Computed values

[r²SCAN+U shifted to the HSE06 gap] UK₂Cl₄F₂ (P-1): direct optical absorption onset E_onset at 1 μm⁻¹ = 5.32 eV, computed absorption onset energy minus bandgap = 1.73 eV, direct optical absorption onset E_onset at 10 μm⁻¹ = 5.62 eV, α at 589 nm (direct transitions only) = 0.00 per μm, ideal PCE at 0.5 μm absorber thickness (direct transitions only) = 0.0 %
[r²SCAN shifted to the HSE06 gap] PuCdLiO₅ (C2/c): direct optical absorption onset E_onset at 1 μm⁻¹ = 2.99 eV, computed absorption onset energy minus bandgap = 0.18 eV, direct optical absorption onset E_onset at 10 μm⁻¹ = 3.22 eV, α at 589 nm (direct transitions only) = 0.00 per μm, ideal PCE at 0.5 μm absorber thickness (direct transitions only) = 4.8 %
[r²SCAN shifted to the HSE06 gap] SrGeB₂O₆ (R-3): direct optical absorption onset E_onset at 1 μm⁻¹ = 6.84 eV, computed absorption onset energy minus bandgap = 0.34 eV, direct optical absorption onset E_onset at 10 μm⁻¹ = 7.07 eV, α at 589 nm (direct transitions only) = 0.00 per μm, ideal PCE at 0.5 μm absorber thickness (direct transitions only) = 0.0 %
[r²SCAN+rVV10 shifted to the HSE06 gap] Sn₂Ba₃S₇ (P2₁/c): direct optical absorption onset E_onset at 1 μm⁻¹ = 3.38 eV, computed absorption onset energy minus bandgap = 0.05 eV, direct optical absorption onset E_onset at 10 μm⁻¹ = 3.78 eV, α at 589 nm (direct transitions only) = 0.00 per μm, ideal PCE at 0.5 μm absorber thickness (direct transitions only) = 1.8 %
[r²SCAN+rVV10 shifted to the HSE06 gap] C₆H₁₂Cl₂MnN₄O₂ (P2₁/c): direct optical absorption onset E_onset at 1 μm⁻¹ = 5.62 eV, computed absorption onset energy minus bandgap = 0.61 eV, direct optical absorption onset E_onset at 10 μm⁻¹ = 6.57 eV, α at 589 nm (direct transitions only) = 0.00 per μm, ideal PCE at 0.5 μm absorber thickness (direct transitions only) = 0.0 %
[r²SCAN shifted to the HSE06 gap] Bi₂Ag₄O₅ (Pnna): direct optical absorption onset E_onset at 1 μm⁻¹ = 2.97 eV, computed absorption onset energy minus bandgap = 0.13 eV, direct optical absorption onset E_onset at 10 μm⁻¹ = 3.50 eV, α at 589 nm (direct transitions only) = 0.00 per μm, ideal PCE at 0.5 μm absorber thickness (direct transitions only) = 4.6 %
[r²SCAN shifted to the HSE06 gap] SrGa2(SeO3)4 (P-1): direct optical absorption onset E_onset at 1 μm⁻¹ = 5.74 eV, computed absorption onset energy minus bandgap = 0.05 eV, direct optical absorption onset E_onset at 10 μm⁻¹ = 5.90 eV, α at 589 nm (direct transitions only) = 0.00 per μm, ideal PCE at 0.5 μm absorber thickness (direct transitions only) = 0.0 %
[r²SCAN+rVV10 shifted to the HSE06 gap] TbBr2Cl (C2/m) (remark: 4f levels left out): direct optical absorption onset E_onset at 1 μm⁻¹ = 5.30 eV, computed absorption onset energy minus bandgap = 0.29 eV, direct optical absorption onset E_onset at 10 μm⁻¹ = 5.54 eV, α at 589 nm (direct transitions only) = 0.00 per μm, ideal PCE at 0.5 μm absorber thickness (direct transitions only) = 0.0 %
[r²SCAN shifted to the HSE06 gap] KLi3O2 (P21/c): direct optical absorption onset E_onset at 1 μm⁻¹ = 4.84 eV, computed absorption onset energy minus bandgap = 0.06 eV, direct optical absorption onset E_onset at 10 μm⁻¹ = 5.52 eV, α at 589 nm (direct transitions only) = 0.00 per μm, ideal PCE at 0.5 μm absorber thickness (direct transitions only) = 0.0 %
[r²SCAN shifted to the HSE06 gap] PdCaBa₃O₆ (R-3c): direct optical absorption onset E_onset at 1 μm⁻¹ = 3.75 eV, computed absorption onset energy minus bandgap = 0.24 eV, direct optical absorption onset E_onset at 10 μm⁻¹ = 3.92 eV, α at 589 nm (direct transitions only) = 0.00 per μm, ideal PCE at 0.5 μm absorber thickness (direct transitions only) = 0.5 %
[r²SCAN shifted to the HSE06 gap + spin-orbit coupling] Ca2UO5 (P21/c): direct optical absorption onset E_onset at 1 μm⁻¹ = 3.89 eV, computed absorption onset energy minus bandgap = 0.11 eV, direct optical absorption onset E_onset at 10 μm⁻¹ = 5.06 eV, α at 589 nm (direct transitions only) = 0.00 per μm, ideal PCE at 0.5 μm absorber thickness (direct transitions only) = 0.1 %
[r²SCAN+U shifted to the HSE06 gap] MnLiCl₃ (R-3): direct optical absorption onset E_onset at 1 μm⁻¹ = 5.53 eV, computed absorption onset energy minus bandgap = 0.31 eV, direct optical absorption onset E_onset at 10 μm⁻¹ = 6.44 eV, α at 589 nm (direct transitions only) = 0.00 per μm, ideal PCE at 0.5 μm absorber thickness (direct transitions only) = 0.0 %